| compound | space group | system | theory | remark | result |
|---|---|---|---|---|---|
| cubic Co2NiSe4 | Fd-3m, cubic | -3% biaxial strain in the (001) plane | DFT (PBE) | - | density of states N(E) averaged over approximately EF ± 0.4 eV 0.511 states/eV per atom |
| monoclinic AlAgSb4O12 | P2/m, monoclinic | +6.75% shear strain between [100] and [010] | PW91 | - | density of states N(E) averaged over approximately EF ± 0.4 eV 0.066 states/eV per atom |
| monoclinic SnCu4SiO8 | P2/m, monoclinic | +3% biaxial strain in the (001) plane, other dimensions held | DFT (LDA) | doubtful: the average over energy may be far from the value at the Fermi level itself, and can even change the other way | density of states N(E) averaged over approximately EF ± 0.4 eV 0.585 states/eV per atom |
| Mn2PBr | Cm | +2% uniaxial strain along [100] | DFT (r2SCAN) | - | density of states N(E) averaged over approximately EF ± 0.4 eV 0.207 states/eV per atom; maximum local spin moment 3.980 μ_B |